* gas-phase reaction Hf(MeCp)2Me(OMe) + NH3 → Hf(MeCp)2Me(NH2) + MeOH: CCSD(T)//PBE0-D3(BJ) (remark: not checked against measurements) heat of reaction at 298 K (ΔH, negative if exothermic) 66.0 kJ mol⁻¹
* clean anatase TiO₂(101) surface, O atom (bonded to H and C, and to Ti of the surface) of intact adsorbed MeOH, areal coverage of 0.86 per square nanometer: PBEsol ΔSCF on r2SCAN+rVV10 geometries (remark: not checked against measurements) chemical shift ΔE_b of the O 1s binding energy relative to O bound to H and C in gaseous methyl alcohol 0.01 eV
* one N atom replacing one O atom in a-InGaZnO₄ cooled at a rate of 3 K ps⁻¹, O site with bonds of 1.96 Å to Zn, 2.02 Å to Ga, and 2.19 and 2.26 Å to In before substitution: HISS (remark: a learned potential made the glass; not checked against measurements, and a related check on crystals missed; one site in one model) (1+/1−) transition level below the conduction band 1.36 eV, (1+/1−) transition level above the valence band 2.04 eV
* ZnEt2 adsorbed on amorphous SiO2 with 2.1 OSiMe3 and 2.1 OH per nm², coverage 0.69 per nm², intact: r2SCAN+rVV10 (remark: one small patch, and a learned potential made the glass; the surface is metastable, as it has a lower form) Bader charge on the adsorbate (net, positive for electron loss) 0.00 e, vacuum level shift upon adsorption 0.16 eV
* isolated Mo adatom on 2 ML of pseudomorphic Cu on Ru(0001): r2SCAN+rVV10 (remark: not checked against measurements; a lower site may have been missed; the adatom is metastable, as it's lower once it enters or rearranges the surface; a lower route may have been missed; functionals disagree on its spin; the added element's arrangement is assumed) exchange diffusion barrier with a surface atom 0.448 eV
* m-HfO₂ (001) slab in vacuum (P21/c, 6 cation layers), surface peroxide formed by adding 2 O to each face of the 26 Å² cell: HSE06 on r2SCAN+rVV10 geometries (remark: not checked against measurements; the k-mesh can miss a band edge) EA (bulk band edge, mean of both faces) 4.06 eV
* HF adsorbed on Si(111), with one H on each top Si atom, coverage 0.87 per nm², intact: rev-vdW-DF2//r2SCAN+rVV10 (remark: not checked against measurements) adsorption energy (negative if bound) -0.13 eV
* MoH2Cp2 adsorbed on Mo(110) precovered with 11.4 NH per nm², supercell area of 1.75 nm²: rev-vdW-DF2 (remark: it may split as it lands) maximum Mo–C bond distance in the adsorbate 2.34 Å, longest carbon-carbon bond length in the adsorbate 1.44 Å, d_Mo–H of the adsorbed species 1.70 Å
* clean (111) surface of copper, reaction HfI4 → HfI3* + I* at a full inhibitor layer of acetic acid (bound by AcOH → C2H3O2* + ½ H2; 6.7 per nm²), 1.48 nm² supercell, gas pressure 10 Pa: transition-state theory on optB88-vdW//r2SCAN+rVV10 (remark: not checked against measurements; a higher saddle may lie on the way; from a constrained structure, not a true saddle; the inhibitors move aside, over an unknown barrier; the top may be a constrained point on the way into the layer; with estimated vibrations) log10 of the net turnover frequency in s⁻¹ at 150 °C, neglecting competing reactions -5.4, log10 of the net turnover frequency in s⁻¹ at 250 °C, neglecting competing reactions -4.8, log10 of the net turnover frequency in s⁻¹ at 350 °C, neglecting competing reactions -4.3
* gas-phase dissociative electron attachment e⁻ + Bi(OtBu) → Bi + OtBu⁻: PBE0-D3(BJ)//ωB97X-D3(BJ) (remark: not checked against measurements) thermochemical threshold E_th(0 K) 0.58 eV